DFT results

crystal & symmetry & theory & electronic DOS in a window of about ±0.2 eV centered on the Fermi energy [states/eV per atom] & average band velocity magnitude at EF [10⁵ m/s] \\
\hline
TaMo2 & I4/mmm, #139 & LDA & 0.432 & 7.860 \\